Simulation summary

PBEsol ΔSCF on r2SCAN+rVV10 geometries gives a Si atom (bonded to 4 Br) of intact adsorbed SiBr4 on Rh(111) (clean surface) (1.01 nm⁻² coverage) (remark: not checked against measurements; at best metastable, as a reacted form is lower) an E_B(Si 2p3/2) + Φ(adsorbate-free surface) − E_B(Si 2p3/2 of Si bonded to 4 Br in gas-phase SiBr₄) of -2.16 eV.
r2SCAN ΔSCF on r2SCAN+rVV10 geometries gives a Si atom (in C3H9Si; bonded to 3 C, and to N of the surface) of reacted SiMe3Cl (split into C3H9Si (on N) and Cl (on Si)) on clean β-Si₃N₄(101̄0) slab (0.76 nm⁻² coverage) (remark: not checked against measurements; other products may be lower) a Si 2p3/2 core-electron binding energy shift (ΔCEBE) from the Si site with 3 C and one Cl as bonded neighbours in an isolated SiMe3Cl molecule of -0.94 eV, an initial-state contribution to the Si 2p3/2 core-level binding-energy shift relative to Si bonded to 3 C and Cl in gaseous SiMe3Cl of 0.22 eV and a ΔE_FS(Si 2p3/2) relative to Si bonded to 3 C and Cl in gaseous SiMe3Cl of -1.16 eV.
PBEsol ΔSCF on r2SCAN+rVV10 geometries predicts that a Si atom (bonded to H, and to 2 Si and 2 Ti of the surface) of intact adsorbed SiH3 on bare, unpassivated (001) surface of the C54 polymorph of TiSi₂ (0.64 nm⁻² coverage) (remark: not checked against measurements; the thin slab distorts; the surface is metastable, as it has a lower form) has an E_B(Si 2p3/2) + Φ(adsorbate-free surface) − E_B(Si 2p3/2 of Si bonded to 4 H in gas-phase SiH₄) of -3.18 eV.
PBEsol ΔSCF on r2SCAN+rVV10 geometries gives a Si atom (in Cl3Si; bonded to 3 Cl, and to O of the surface) of reacted SiCl4 (split into Cl3Si (on O and Ti) and Cl (on Ti)) on clean anatase TiO₂(101) surface (0.86 nm⁻² coverage) (remark: not checked against measurements; other products may be lower) a Si 2p3/2 XPS peak shift in binding energy, referenced to Si with 4 bonded Cl neighbours in SiCl₄ vapour of -1.42 eV.
HSE06 ΔSCF on r2SCAN+rVV10 geometries gives a Si atom (in C3H9OSi; bonded to H, O and C, and to O of the surface) of the adsorbed product of the step O-H* + SiHMe(OEt)2 → O-SiHMe(OEt)* + EtOH on amorphous SiO₂ with 4.1 OH groups/nm² (0.69 nm⁻² coverage) (remark: not checked against measurements; one small patch, and a learned potential made the glass; the surface is metastable, as it has a lower form; the product may have lower forms) a core-level Si 2p3/2 binding-energy shift (relative to Si bonded to H, 2 O and C in gaseous SiHMe(OEt)2) of 0.54 eV.
r2SCAN ΔSCF on r2SCAN+rVV10 geometries gives a Si atom (bonded to O and 3 C) of intact adsorbed SiMe3(OH) on OH-terminated m-HfO₂(1̄11) (terminal OH: 2.3 nm⁻², bridging OH: 2.3 nm⁻²) (0.76 nm⁻² coverage) (remark: not checked against measurements) a core-level Si 2p3/2 binding-energy shift (relative to Si bonded to O and 3 C in gaseous SiMe3(OH)) of -0.28 eV, an initial-state part of the Si 2p3/2 shift (relative to Si bonded to O and 3 C in gaseous SiMe3(OH)) of 0.78 eV and a final-state (screening) part of the Si 2p3/2 shift (relative to Si bonded to O and 3 C in gaseous SiMe3(OH)) of -1.06 eV.
HSE06 ΔSCF on r2SCAN+rVV10 geometries gives a Si atom (bonded to 4 Cl, and to O of the surface) of intact adsorbed SiCl4 on AlN(0001), with OH on three in four of the top Al atoms and H2O on the rest (coverage 1.00 per nm²) (remark: not checked against measurements; the slab has an unscreened polarization field; the surface is metastable, as it has a lower form; partly dissociated, with a bond stretched by over 18%; a bond of the surface opens) a Si 2p3/2 XPS peak shift in binding energy, referenced to Si with 4 bonded Cl neighbours in SiCl₄ vapour of -2.19 eV.
PBEsol ΔSCF on r2SCAN+rVV10 geometries gives a Si atom (bonded to 4 Cl, and to O of the surface) of intact adsorbed SiCl4 on bare monoclinic-phase ZrO₂ (1̄11) substrate (0.75 nm⁻² coverage) (remark: not checked against measurements; at best metastable, as a reacted form is lower) a Si 2p3/2 XPS peak shift in binding energy, referenced to Si with 4 bonded Cl neighbours in SiCl₄ vapour of -2.07 eV.
PBEsol ΔSCF on r2SCAN+rVV10 geometries gives a Si atom (bonded to 2 N and 2 C) of intact adsorbed SiMe2(NMe2)2 on pristine GaAs(110) (0.74 nm⁻² coverage) (remark: not checked against measurements) a silicon 2p3/2 binding energy minus that of silicon bonded to 2 nitrogen and 2 carbon atoms in gaseous SiMe2(NMe2)2 of 0.45 eV.
PBEsol ΔSCF on r2SCAN+rVV10 geometries predicts that a Si atom (bonded to 3 C and N; one of 2 alike) of intact adsorbed SiMe3(NHSiMe3) on bare Si0.5Ge0.5(100), with buckled dimers (p(2×2)) (coverage 0.82 per nm²) (remark: not checked against measurements; one random arrangement of the alloy) has a ΔE_B(Si 2p3/2) vs. gas-phase SiMe3(NHSiMe3) Si bonded to N and 3 C of 0.52 eV.
HSE06 ΔSCF on r2SCAN+rVV10 geometries predicts that a Si atom (in H2ISi; bonded to 2 H and I, and to O of the surface) of reacted SiH2I2 (split into H2ISi (on La and O) and I (on La)) on clean h-La₂O₃(0001) surface (0.83 nm⁻² coverage) (remark: not checked against measurements; other products may be lower; a little less sure, as it converged slowly) has a Si 2p3/2 binding energy shift with respect to Si bound to 2 H and 2 I atoms in gaseous SiH₂I₂ of -1.63 eV.